Formula & Symmetry & Functional & Remark & Highest-frequency Γ mode without LO–TO splitting [1/cm] \\
\hline
La2Ir3CuTl4 & P-4m2, tetragonal & DFT-HSE06 & without LO-TO splitting & 172 \\
Ru4NiCu5 & P3m1, trigonal & MACE-MPA-0 (machine-learned potential) & without LO-TO splitting & 238 \\